Simulation summary

With DFT-r2SCAN, we obtain for MnRhCuZn (space group No. 119) a distance between the nearest manganese and copper atoms of 2.61 angstrom, a distance between the nearest manganese and rhodium atoms of 2.61 angstrom and a distance between the nearest rhodium and zinc atoms of 2.61 angstrom.